hybrid DFT (HSE06) gives BiPd2O4 [P-1] a calculated direct band gap of 0.53 eV, a calculated band gap with SOC of 0.51 eV and a calculated minimum direct band gap with spin-orbit coupling of 0.52 eV.